When Hf2CN in P4/mmm, No. 123 is calculated with PBE, the mean density of states in a window of roughly ±0.4 eV centred on E_F is 0.209 states/eV per atom.